When NiAuF5 (C2/c) is calculated with r2SCAN+U, the absolute value of eQV_zz/h at the gold nucleus is 360 MHz and the highest pure quadrupole resonance frequency of gold is 186 MHz.
We ran r2SCAN+rVV10 on RbHg2Se2I (Cmcm) and found that its absolute value of eQV_zz/h at the mercury nucleus is 604 MHz and its highest pure quadrupole resonance frequency of mercury is 303 MHz.
When SrIrZnSn2 (P4/nmm) is calculated with DFT-r2SCAN, the absolute value of eQV_zz/h at the iridium nucleus is 116 MHz and the highest pure quadrupole resonance frequency of iridium is 58.0 MHz.
When CsHgScCl6 (P312) is calculated with r2SCAN+rVV10, the absolute value of eQV_zz/h at the mercury nucleus is 19.3 MHz and the highest pure quadrupole resonance frequency of mercury is 9.63 MHz.
When TaRuRhIr (Pmmm) is calculated with DFT-r2SCAN, the absolute value of eQV_zz/h at the ruthenium nucleus is 11.2 MHz, the highest pure quadrupole resonance frequency of ruthenium is 2.99 MHz, the electric field gradient Vzz at Ir is -2.65 ×10²¹ V/m² and the asymmetry parameter η of the Ir EFG tensor is 0.44.
We ran r2SCAN+rVV10 on CsAuUTe3 (Cmcm) and found that its absolute value of eQV_zz/h at the gold nucleus is 66.1 MHz and its highest pure quadrupole resonance frequency of gold is 33.2 MHz.
We ran DFT-r2SCAN on Ru2IrGa3 (P4/mmm) and found that its absolute value of eQV_zz/h at the iridium nucleus is 96.8 MHz and its highest pure quadrupole resonance frequency of iridium is 48.4 MHz.
We ran DFT-r2SCAN on Ba2Ca4N (I4/mmm) and found that its absolute value of eQV_zz/h at the nitrogen nucleus is 0.608 MHz and its highest pure quadrupole resonance frequency of nitrogen is 0.456 MHz.
When Sr2AuGa3Ge4 (P-4m2) is calculated with DFT-r2SCAN, the absolute value of eQV_zz/h at the gold nucleus is 98.5 MHz and the highest pure quadrupole resonance frequency of gold is 49.2 MHz.
We ran r2SCAN+U on CrPaOsO6 (P-31c) and found that its absolute value of eQV_zz/h at the osmium nucleus is 611 MHz and its highest pure quadrupole resonance frequency of osmium is 327 MHz.
We ran DFT-r2SCAN on Cr2IrC (P63/mmc) and found that its absolute value of eQV_zz/h at the iridium nucleus is 183 MHz and its highest pure quadrupole resonance frequency of iridium is 91.5 MHz.
We ran DFT-r2SCAN on CaIrZnSn (Cmc21) and found that its absolute value of eQV_zz/h at the iridium nucleus is 295 MHz and its highest pure quadrupole resonance frequency of iridium is 149 MHz.
When KHgCoCl5 (C2/c) is calculated with r2SCAN+U+rVV10, the absolute value of eQV_zz/h at the mercury nucleus is 208 MHz and the highest pure quadrupole resonance frequency of mercury is 105 MHz.
We ran DFT-r2SCAN on Y2RhIrAl (Imm2) and found that its absolute value of eQV_zz/h at the iridium nucleus is 702 MHz and its highest pure quadrupole resonance frequency of iridium is 379 MHz.
When PdAg6Au (P-6m2) is calculated with DFT-r2SCAN, the absolute value of eQV_zz/h at the gold nucleus is 26.4 MHz and the highest pure quadrupole resonance frequency of gold is 13.2 MHz.
When Mg3IrPd2Ga3 (P-62m) is calculated with DFT-r2SCAN, the absolute value of eQV_zz/h at the iridium nucleus is 339 MHz and the highest pure quadrupole resonance frequency of iridium is 169 MHz.